{"compound": "FePt2", "space_group": "Cmcm, orthorhombic", "method": "r2SCAN meta-GGA", "intraband plasma frequency [eV]": 5.57, "v_F,rms [×10⁵ m/s]": 5.72, "product of electrical resistivity ρ and carrier mean free path λ [×10⁻¹⁶ Ω m²]": 10.8, "min. plasma freq. [eV]": 4.46, "ħω_p (max) [eV]": 6.82, "ρλ product along the best axis [×10⁻¹⁶ Ω m²]": 6.60}
{"compound": "Ga2MoNb2", "space_group": "P4/mbm, tetragonal", "method": "r2SCAN meta-GGA", "intraband plasma frequency [eV]": 2.44, "v_F,rms [×10⁵ m/s]": 3.36, "product of electrical resistivity ρ and carrier mean free path λ [×10⁻¹⁶ Ω m²]": 30.3, "min. plasma freq. [eV]": 2.16, "ħω_p (max) [eV]": 2.57, "ρλ product along the best axis [×10⁻¹⁶ Ω m²]": 29.0}
{"compound": "BiIn12Sn3", "space_group": "P4/mmm, tetragonal", "method": "r2SCAN meta-GGA", "intraband plasma frequency [eV]": 7.82, "v_F,rms [×10⁵ m/s]": 11.9, "product of electrical resistivity ρ and carrier mean free path λ [×10⁻¹⁶ Ω m²]": 10.0, "min. plasma freq. [eV]": 6.25, "ħω_p (max) [eV]": 8.50, "ρλ product along the best axis [×10⁻¹⁶ Ω m²]": 8.66}
{"compound": "As3Mg4", "space_group": "I-43d, cubic", "method": "r2SCAN meta-GGA", "intraband plasma frequency [eV]": 2.72, "v_F,rms [×10⁵ m/s]": 2.55, "product of electrical resistivity ρ and carrier mean free path λ [×10⁻¹⁶ Ω m²]": 18.3}
{"compound": "YIrIn4Ga", "space_group": "P4/mmm", "method": "r2SCAN meta-GGA", "intraband plasma frequency [eV]": 4.91, "v_F,rms [×10⁵ m/s]": 7.97, "product of electrical resistivity ρ and carrier mean free path λ [×10⁻¹⁶ Ω m²]": 17.2, "min. plasma freq. [eV]": 4.16, "ħω_p (max) [eV]": 5.25, "ρλ product along the best axis [×10⁻¹⁶ Ω m²]": 15.3}
{"compound": "Heusler InPd2Zr", "method": "r2SCAN meta-GGA", "intraband plasma frequency [eV]": 4.42, "v_F,rms [×10⁵ m/s]": 4.51, "product of electrical resistivity ρ and carrier mean free path λ [×10⁻¹⁶ Ω m²]": 12.0}
{"compound": "Fe4GaTi5", "space_group": "P4/mmm, tetragonal", "method": "r2SCAN meta-GGA", "intraband plasma frequency [eV]": 3.70, "v_F,rms [×10⁵ m/s]": 3.75, "product of electrical resistivity ρ and carrier mean free path λ [×10⁻¹⁶ Ω m²]": 15.5, "min. plasma freq. [eV]": 2.34, "ħω_p (max) [eV]": 4.21, "ρλ product along the best axis [×10⁻¹⁶ Ω m²]": 12.3}
{"compound": "CrMnNa2Te4", "space_group": "P2/m, monoclinic", "method": "r2SCAN+rVV10", "intraband plasma frequency [eV]": 1.85, "v_F,rms [×10⁵ m/s]": 3.54, "product of electrical resistivity ρ and carrier mean free path λ [×10⁻¹⁶ Ω m²]": 55.0, "min. plasma freq. [eV]": 1.29, "ħω_p (max) [eV]": 2.14, "ρλ product along the best axis [×10⁻¹⁶ Ω m²]": 42.0}
{"compound": "Mg5Ga2 (pentamagnesium digallide)", "space_group": "C2/c, monoclinic", "method": "r2SCAN meta-GGA", "intraband plasma frequency [eV]": 3.81, "v_F,rms [×10⁵ m/s]": 6.51, "product of electrical resistivity ρ and carrier mean free path λ [×10⁻¹⁶ Ω m²]": 23.8, "min. plasma freq. [eV]": 3.18, "ħω_p (max) [eV]": 4.17, "ρλ product along the best axis [×10⁻¹⁶ Ω m²]": 20.4}
{"compound": "ZrNiAl-type AgErSn", "method": "r2SCAN meta-GGA", "intraband plasma frequency [eV]": 1.68, "v_F,rms [×10⁵ m/s]": 4.38, "product of electrical resistivity ρ and carrier mean free path λ [×10⁻¹⁶ Ω m²]": 78.0, "min. plasma freq. [eV]": 1.38, "ħω_p (max) [eV]": 2.17, "ρλ product along the best axis [×10⁻¹⁶ Ω m²]": 50.6}
{"compound": "MoNiZr4", "space_group": "F-43m, cubic", "method": "r2SCAN meta-GGA", "intraband plasma frequency [eV]": 1.53, "v_F,rms [×10⁵ m/s]": 1.48, "product of electrical resistivity ρ and carrier mean free path λ [×10⁻¹⁶ Ω m²]": 34.3}
{"compound": "InNTi4", "space_group": "Cmcm, orthorhombic", "method": "r2SCAN meta-GGA", "intraband plasma frequency [eV]": 2.38, "v_F,rms [×10⁵ m/s]": 2.38, "product of electrical resistivity ρ and carrier mean free path λ [×10⁻¹⁶ Ω m²]": 22.1, "min. plasma freq. [eV]": 1.73, "ħω_p (max) [eV]": 3.05, "ρλ product along the best axis [×10⁻¹⁶ Ω m²]": 14.3}